Simulation summary

Task: estimate the LC-ωPBE-D3(BJ)/SMD//B3LYP-D4 result for the Si-O bond of Si(OH)₂-O in the Si(OH)₂O(SiH₂O)₄ ring broken by aqueous H₂F₃⁻, as a cluster model of SiO₂ (3 added explicit waters, c(etchant) = 1 mol/L, along the associative path) (remark: this method missed its lab check).
Answer: Gibbs energy barrier at 25 °C (largest rise from the reactants or any minimum reached first) 46.0 kJ/mol and log10 of the Eyring rate per bond in s⁻¹ (25 °C, 1 mol/L of etchant) 4.7

Q: What does r2SCAN+rVV10 give for an adjacent Mn-on-W and O-on-Se substitution pair in suspended monolayer 2H-WSe₂?
A: The most stable charge with Fermi level in mid gap is 0.00 e.

Q: What does r2SCAN molecular dynamics give for the recoil ejection of O from the surface of fluorinated anatase TiO2(101), with 5.2 terminal F and 5.2 bridging F per nm² (1.16 nm² slab at 0 K, O launched at 11.64 eV along the outward normal from 1.99 Å below the top atom, 3 bonds to substrate Ti, single run)?
A: The magnetic moment within the O's atomic spheres (at 61.01 fs) is 1.38 μB and the magnetic moment within the O's atomic spheres (at 88.01 fs) is 1.55 μB.

Q: What does HSE06 at r2SCAN's lattice give for an O–P defect pair (O_{P}–P_{In}) in zincblende indium phosphide [F-43m] (charge +1, C3v symmetry, local vibrational mode: the 2nd highest of 7 found about its light atoms, 2-fold degenerate) (remark: further local modes may be missing)?
A: The harmonic wavenumber (64-site cell, one k-point) is 403 cm-1.

Task: estimate the rev-vdW-DF2 on r2SCAN+rVV10 geometries result for one Re atom on free-standing monolayer 1T-PtSe2 with two Se vacancies, one in each face and as close as they can be (remark: the same calculation in r2SCAN+rVV10 missed its lab check; a lower state that displaces an atom of the sheet isn't counted).
Answer: binding energy (at its deepest site, against the free atom, positive if bound) 5.16 eV

Q: What does r²SCAN give for Cl-for-Al substitution at the Σ5 (310)[001] symmetric tilt grain boundary in RhAl of CsCl type (solute on the most highly compressed Al site, 0.84 nm² of boundary per solute atom) (remark: not checked against measurements)?
A: The segregation energy from a substitutional site in bulk RhAl (negative if bound) is 0.38 eV.

Q: What does harmonic transition-state theory on optB88-vdW//rev-vdW-DF2 give for dissociation of adsorbed N₂H₄ into 2 adsorbed NH₂ on Ir(211) at a F precoverage of 12.8 nm⁻² (in-plane cell area 1.09 nm²) (remark: the same calculation in rev-vdW-DF2 missed its lab check on clean surfaces' barriers; the layer rearranges into a higher form than its reference, and a lower one may exist)?
A: The log10 of the forward rate constant in s⁻¹ (200 °C) is -0.4, the log10 of the forward rate constant in s⁻¹ (300 °C) is 2.1, the log10 of the forward rate constant in s⁻¹ (400 °C) is 3.9 and the log10 of the backward rate constant in s⁻¹ (300 °C, per site at unit coverages) is 1.5.

Q: What does HISS give for an O vacancy with added H near the interface of orthorhombic Hf₀.₅Zr₀.₅O₂(100) on amorphous SiO₂ (1.8 Å beyond interface 1, inside orthorhombic Hf₀.₅Zr₀.₅O₂) (remark: one site in one model; the defect moves or rebonds away from this site; the passivant doesn't stay bonded at the defect; a nearby site is lower; a lower state of another sort isn't counted; includes a wider rearrangement of the stack; its depth differs with its charge; not checked against measurements)?
A: The passivation reaction energy (negative if exothermic) exchanging atoms with H2 molecules (Fermi level at mid-gap of orthorhombic Hf0.5Zr0.5O2) is 0.24 eV.

Task: estimate the r²SCAN result for an O atom (bonded to 3 In; 3.28 Å from the defect) at an O vacancy (charge +2; the missing O was bonded to 4 In; nearest metals In at 2.3 Å, In at 2.3 Å, In at 2.5 Å, In at 2.7 Å and Ga at 3.8 Å) in amorphous In-Ga-O with In:Ga = 2:1 (remark: such values missed their lab check; a learned potential made the glass).
Answer: quadrupole coupling C_Q of ¹⁷O 4.72 MHz and field-gradient asymmetry η 0.33

Task: estimate the r2SCAN ΔSCF result for a Zn atom (neighbours O at 1.98, 2.00 and 2.00 Å; H at 1.65 Å; nearest metal In at 2.94 Å; 1.65 Å from the defect) at interstitial H (charge -1; as H on metal; nearest metals Zn at 1.7 Å, Ga at 2.0 Å, Zn at 2.0 Å, Ga at 3.1 Å and Zn at 3.2 Å) in amorphous In-Ga-Zn oxide (In:Ga:Zn = 2:1:2) (remark: not checked against measurements; a learned potential made the glass; usually not the lowest form at this charge; without the cell's charged background, about 0.2 eV higher per unit of positive charge).
Answer: core-level Zn 2p binding-energy shift (relative to its element's mean in the defect-free film) 0.18 eV

Task: estimate the HSE06 result for a Ru interstitial defect (Ruᵢ) in normal spinel magnesium aluminate.
Answer: distance from the Ru atom to its nearest neighbour, O (charge -2) 2.06 Å

Task: estimate the HSE06 on r2SCAN+rVV10 geometries result for a bilayer of WSiGeN4 (N-Ge-N-W-N-Si-N from the bottom) on WSiGeN4 (N-Si-N-W-N-Ge-N from the bottom) in AbBcBbA CbBaBbC stacking (sites labeled bottom to top, uppercase for anions and lowercase for cations) (remark: not checked against measurements).
Answer: calculated band gap 2.12 eV

Q: What does RPBE on r2SCAN geometries give for vacancy-mediated migration of K in RuAl (ruthenium aluminide) [Pm-3m] (substitutional on the Ru site, paired with V_Ru) (remark: the same calculation in r2SCAN missed its lab check; may not be converged with the cell's size; an upper bound)?
A: The activation energy of diffusion at a fixed vacancy concentration is 1.66 eV.

Task: estimate the binary-encounter-Bethe (BEB) theory on G0W0 levels//ωB97X-D3(BJ) result for gaseous GeH3(OH) (name: hydroxygermane) (remark: this method missed its lab check).
Answer: peak total electron-impact ionization cross section 6.44 Å²

Task: estimate the r2SCAN+rVV10 result for the etch step (*Ge)2(*GeH)SiF + HF(g) + H2O(g) → (*Ge)(*GeH)SiF2 + *GeH + H2O(g) (HF breaking the Si-Ge back bond, with H2O as the proton's relay) on (100)-oriented Si₀.₅Ge₀.₅ with a 2×1 surface whose dimer atoms each carry one H (central Si with r(Si–F) = 1.61 Å and r(Si–Ge) = 2.38, 2.39, 2.45 Å before reaction, scissile bond 2.39 Å, A_cell = 1.22 nm²) (remark: one random arrangement of the alloy; the saddle covers only a later part of the step).
Answer: Si-F distance at the transition state (a bond that the reaction forms) 1.65 Å, O-H distance at the transition state (a bond that the reaction forms) 0.99 Å, Ge-H distance at the transition state (a bond that the reaction forms) 1.97 Å, F-H distance at the transition state (a bond that the reaction breaks) 1.67 Å, O-H distance at the transition state (a bond that the reaction breaks) 1.11 Å and Si-Ge distance at the transition state (a bond that the reaction breaks) 3.22 Å

Q: What does rev-vdW-DF2 give for the reaction SiH3Cl* → SiH2Cl* + H* on Co/Si-terminated CoSi(100) precovered with 1.3 iPr-amd per nm² (1.56 nm² cell, iPr-amd: N,N'-diisopropylacetamidinate) (remark: not checked against measurements; it may split as it lands)?
A: The reaction energy (each species adsorbed separately) is -0.29 eV.

Task: estimate the RPBE//r2SCAN+rVV10 result for the reaction O-H* + BEt3 → O-BEt2* + C2H6 (first ligand exchange) on hydroxylated α-Al₂O₃ (0001) with a bridging OH density of 15.3 nm⁻² (in-plane supercell area of 1.37 nm²) (remark: r2SCAN+rVV10 missed its lab check on barriers; a higher saddle may lie on the way; other bonds change too).
Answer: activation barrier (from the adsorbed state) 2.18 eV, transition-state energy (relative to the separated reactants) 2.60 eV, reverse barrier (from the adsorbed products) 2.82 eV and overall barrier (largest rise from any state to a later one, desorption included) 2.60 eV

Q: What does r2SCAN+rVV10 give for the etch step (*O)3SiF + H2O(g) → (*O)2SiF(OH) + *OH (H2O breaking the Si-O back bond; biaxially strained by +2%) on α-cristobalite SiO2(101) with 4.9 single silanols per nm² (1.70 nm² cell) (remark: this method missed its lab check on barriers; a higher saddle may lie on the way)?
A: The activation barrier (from the adsorbed state) is 1.62 eV, the transition-state energy (relative to the separated reactants) is 0.90 eV and the reverse barrier is 0.70 eV.

Q: What does HSE06 ΔSCF on r2SCAN+rVV10 geometries give for a surface Mg atom (bonded to 5 O, and to Si of the adsorbate; 0.1 Å above the adsorbate-free surface's top heavy atom) beside the adsorbed product of the step Si2Cl6 → SiCl3* + SiCl3* (SiCl3 = trichlorosilyl) on pristine MgO(100) (surface concentration Γ = 0.71 nm⁻²) (remark: its lab check passed, but had no case like this; its calibration, in a metal, may not carry over; the product may have lower forms)?
A: The core-level Mg 2p3/2 binding energy (from the vacuum level of the adsorbate-free surface, calibrated to one measured line) is 53.78 eV.

Task: estimate the r²SCAN result for an In atom (bonded to 5 O; 3.00 Å from the defect) at interstitial H (charge -1; as a hydroxyl; nearest metals Ga at 2.5 Å, Ga at 2.5 Å, Ga at 2.8 Å, In at 2.8 Å and In at 3.0 Å) in a-In–Ga–Zn–O with cation ratio In:Ga:Zn = 1:2:1 (remark: such values missed their lab check, which had only other elements; a learned potential made the glass; it may ionize in a larger cell; metals trap two of the electrons, and in HSE06 such forms are almost never as stable as charge +1; includes a lasting rearrangement of the glass).
Answer: quadrupole coupling C_Q of ¹¹⁵In 227 MHz and field-gradient asymmetry η 0.89

Q: What does PBE0-D3(BJ)//ωB97X-D3(BJ) give for the gas-phase dissociative electron attachment e⁻ + YCl2(OtBu) → YCl(OtBu) + Cl⁻ (remark: not checked against measurements)?
A: The thermochemical threshold energy at 0 K is 1.69 eV.

Q: What does HSE06 on r2SCAN geometries give for a Zn atom (bonded to 4 O; 3.11 Å from the defect) at an O vacancy with one H 3.9 Å away (charge -1; as H on metal; the missing O was bonded to 2 Ga and 1 Zn; the metals nearest to the vacant site are Zn at 1.2 Å, Ga at 1.8 Å, Ga at 2.2 Å, Zn at 3.1 Å and Zn at 3.6 Å) in a-In–Ga–Zn–O with cation ratio In:Ga:Zn = 1:3:2 (remark: such values missed their lab check; a learned potential made the glass; metals trap two of the electrons, and in HSE06 such forms are almost never as stable as charge +1; includes a lasting rearrangement of the glass)?
A: The quadrupole coupling C_Q of ⁶⁷Zn is 28.6 MHz.

Q: What does PBEsol give for an individual Ni atom on the (100) surface of Rh (remark: the same calculation in r2SCAN+rVV10 missed its lab check on metal adatoms)?
A: The adsorption energy from the free atom (negative if bound) is -4.885 eV.

Task: estimate the ωB97M-V/C-PCM//B3LYP-D4 with no outer waters result for the aqueous complexation reaction [Ce(H₂O)₈]³⁺ + C₆H₁₂NO₄⁻ = [Ce(C₆H₁₂NO₄)(H₂O)₄]²⁺ + 4 H₂O (ligand, in any protonation state: bicinate) (remark: the same calculation in ωB97M-V/SMD missed its lab check).
Answer: log10 of the binding constant at 25 °C 15.5

Task: estimate the optB88-vdW//rev-vdW-DF2 result for the dissociation of SiCl₂F* into SiClF* and Cl* on the Si-terminated HfSi(210) surface (lattice parameters b < c < a) (remark: the same calculation in rev-vdW-DF2 missed its lab check).
Answer: activation barrier from the adsorbed reactant 0.09 eV

Task: estimate the LDA on r2SCAN+rVV10 geometries result for an unsupported 6-cation-layer (111) slab cleaved from ferroelectric o-ZrO₂ (Pca21) (polar axis c, with 1 × (OH⁻ added on the positive face and H⁺ added on the negative face), doped with 1 Si for Zr per 46 Å² cell, dopants in the middle layers) (remark: not checked against measurements).
Answer: solution energy (taking up α-cristobalite and giving off monoclinic ZrO2) 1.937 eV per Si

Task: estimate the r2SCAN+rVV10 result for a surface O atom (bonded to H and 3 Hf; 1.1 Å below the adsorbate-free surface's top heavy atom) beside reacted PCl3 (split into Cl2P (on Hf and O) and Cl (on Hf)) on HfO₂(-111) (monoclinic, hydroxylated, 2.3 terminal OH nm⁻² + 2.3 bridging OH nm⁻²) (surface concentration Γ = 0.76 nm⁻²) (remark: other products may be lower).
Answer: bond length O-H 0.97 Å, shortest bond length O-Hf 2.34 Å and longest bond length O-Hf 2.37 Å

Task: estimate the r2SCAN+rVV10 result for S-covered Ru(10-10) at a coverage of 6.5 S atoms/nm², starting from the clean surface (surface area of 0.92 nm² per cell) (remark: r2SCAN+rVV10's magnetism here may be an artefact; this method missed its lab check on level shifts).
Answer: work function 5.14 eV and change in work function from the unmodified surface 0.28 eV

Q: What does r²SCAN give for Mg-doped zincblende AlN (18.8% cation substitution) with charge-compensating vacancies on 6.25% of the N sites (zero pressure, one Al₃₉Mg₉N₄₅ SQS) (remark: not checked against measurements)?
A: The lattice constant a is 4.458 Å.

Task: estimate the r2SCAN+rVV10//rev-vdW-DF2 result for the reaction Sc(Me-amd)Cp2* → Sc(cyclo[CCHCHCHCH])(Me-amd)(Cp)* + H* on Al/Sc-terminated Al3Sc(111) precovered with 6.9 H per nm² (2.03 nm² cell, Me-amd: N,N'-dimethylacetamidinate) (remark: the same calculation in rev-vdW-DF2 missed its lab check on clean surfaces' barriers; the surface itself rearranges; the search may have missed a lower arrangement of the layer).
Answer: activation barrier from the adsorbed reactant 1.36 eV and energy of the transition state relative to the gas-phase reactant 0.43 eV

Q: What does ωB97M-V//r2SCAN+rVV10 give for HCOOH adsorbed on a free monolayer of h-BN (coverage 0.74 per nm², intact) (remark: not checked against measurements)?
A: The adsorption energy (negative if bound) is -0.28 eV.

Task: estimate the PBEsol result for randomly distributed substitutional Ag on Al sites in Al (aluminum) [Fm-3m] (defect-to-lattice-site ratio 12.0:100).
Answer: shortest distance from Ag to the nearest Ag 2.86 Å, shortest distance from Ag to the nearest Al 2.77 Å and shortest distance from Al to the nearest Al 2.79 Å